Computed values

Formula	Space group	Case	Functional	Remark	Highest phonon wavenumber at q = 0 (without LO–TO splitting) [1/cm]
SrZnO2	Pnma	-	DFT-r2SCAN	without LO-TO splitting	652
Cu3Au-type VIr3	-	-1.5% axial strain in the [001] direction	DFT-PBEsol	without LO-TO splitting	194
monoclinic Sr4HfPbO8	P2/m, No. 10	under +6.75% shear between [001] and [010]	DFT-PBEsol	without LO-TO splitting	618
tetragonal NbCo3Al2	P4/mmm, No. 123	under 10 GPa	SevenNet-0 (machine-learned potential)	without LO-TO splitting	384